Simulation summary

DFT-r2SCAN gives AsSSb2Sc4 (P2/m) an electrons per atom (filled shells, As 4s) of 1.6, a band centre from the Fermi level (filled shells, As 4s) of -11.52 eV, an electrons per atom (filled shells, As 4p) of 4.1, a band centre from the Fermi level (filled shells, As 4p) of -3.34 eV, an electrons per atom (filled shells, S 3p) of 4.8 and a band centre from the Fermi level (filled shells, S 3p) of -5.17 eV.
r2SCAN+U predicts that In6MgO12W (P-1) has an elastic constant (C24) of -27.1 GPa, an elastic constant (C25) of -6.1 GPa, an elastic constant (C26) of 2.7 GPa, an elastic constant (C34) of -6.9 GPa, an elastic constant (C35) of -22.3 GPa and an elastic constant (C36) of -8.8 GPa.
DFT-r2SCAN predicts that MgO6Sc2Sn (R3) has a mean Bader charge (Mg) of 1.76 e, a mean Bader charge (Sc) of 2.11 e, a mean Bader charge (Sn) of 2.52 e and a mean Bader charge (O) of -1.42 e.
DFT-r2SCAN predicts that Ag2Ga2Mg3 (Immm) has a permittivity at 633 nm (ε1) of -18 and a permittivity at 633 nm (ε2) of 31.